| Compound | Symmetry | Theory | R(450 nm) [%] | R(550 nm) [%] | R(633 nm) [%] | R(650 nm) [%] |
|---|---|---|---|---|---|---|
| YCu4As2 | No. 136 | r2SCAN meta-GGA | 52 | 51 | 46 | 45 |